First-principles data

[PBE+D3(BJ)] rhombohedral LiSbTe2(11-20) slab (R-3m, rhombohedral), 8.5 Å thick: EA = 3.81 eV
[r2SCAN+rVV10] CaCdI4 (P2/m), sheet, 4 layers: EA = 4.02 eV
[DFT (PBEsol)] Sn2CGe (R3m), (11-20) surface, 4.0 Å film: EA = 4.00 eV
[DFT (PBE)] t-zirconia(100) slab, 9.0 Å thick: EA = 2.19 eV [lab value: ZrO2 (phase not stated): electron affinity = 2.5 eV]
[DFT (r2SCAN)] rhombohedral ordered In0.6Al0.4P0.4As0.6(11-20) slab (R3m, rhombohedral), 4.1 Å thick: EA = 3.56 eV
[r2SCAN+D3(BJ)] BiSb3Se3Te3 (Pm), sheet, 3 layers (remark: doubtful): EA = 4.23 eV
[DFT (PBEsol)] rhombohedral ordered In0.2Ga0.4Al0.4Sb(11-20) slab (R3m, rhombohedral), 4.4 Å thick: EA = 3.80 eV
[DFT (PBE)] LiGaSSe (Pmn21), (100) surface, 5.8 Å film: EA = 3.74 eV